At the r2SCAN+rVV10 with HSE06 band edges level, Fm-3m NaBr(100) on Pnma CuSbS2(001) shows a valence offset (film less substrate) of -1.46 eV and a conduction offset (film less substrate) of 2.24 eV.
According to r2SCAN+rVV10 with HSE06 band edges, SnSe₂(0001) [P3̄m1]/InS(010) [Pnnm] has a valence offset (film less substrate) of 0.345 eV and a conduction offset (film less substrate) of -0.274 eV.
According to r2SCAN+rVV10 with HSE06 band edges, Pnma SrSnO3(010) on Fm-3m MgO(100) has a valence offset (film less substrate) of -0.176 eV and a conduction offset (film less substrate) of -3.30 eV.
At the r2SCAN+rVV10 with HSE06 band edges level, SnS₂(0001) [P3̄m1]/HfO₂(111) [Fm3̄m] shows a valence offset (film less substrate) of 0.112 eV and a conduction offset (film less substrate) of -3.04 eV.
At the r2SCAN+rVV10 with HSE06 band edges level, SiO₂(101̄0) [P3₂21]/BiVO₄(010) [C2/c] shows a valence offset (film less substrate) of -1.48 eV and a conduction offset (film less substrate) of 3.24 eV.
At the r2SCAN+rVV10 with HSE06 band edges level, WSe₂(0001) [P6₃/mmc]/AlInP₂(001) [P4̄m2] [zincblende (100)], lattice match 4 shows a valence offset (film less substrate) of -0.279 eV and a conduction offset (film less substrate) of -1.05 eV.
According to r2SCAN+rVV10 with HSE06 band edges, CaTiO₃(010) [Pnma]/Cu₂ZnSnS₄(100) [I4̄] has a valence offset (film less substrate) of -1.52 eV and a conduction offset (film less substrate) of 1.08 eV.
According to r2SCAN+rVV10 with HSE06 band edges, ScAl₃N₄(010) [Cm] [wurtzite (11-20)]/ZnO(112̄0) [P6₃mc] has a valence offset (film less substrate) of 0.278 eV and a conduction offset (film less substrate) of 2.80 eV.
At the r2SCAN+rVV10 with HSE06 band edges level, Fm-3m NaI(100) on Fm-3m SnTe(100) shows a valence offset (film less substrate) of -2.40 eV and a conduction offset (film less substrate) of 1.81 eV.
At the r2SCAN+rVV10 with HSE06 band edges level, KCl(110) [Fm3̄m]/RbLaO₂(0001) [R3̄m], lattice match 3 shows a valence offset (film less substrate) of -4.51 eV and a conduction offset (film less substrate) of -2.66 eV.
At the r2SCAN+rVV10 with HSE06 band edges level, Li₂O(111) [Fm3̄m]/CaNb₂O₄(010) [Pbcm] shows a valence offset (film less substrate) of -3.66 eV and a conduction offset (film less substrate) of 0.910 eV.
At the r2SCAN+rVV10 with HSE06 band edges level, YOF(0001) [R3̄m]/TiO₂(101) [I4₁/amd] shows a valence offset (film less substrate) of 0.129 eV and a conduction offset (film less substrate) of 3.20 eV.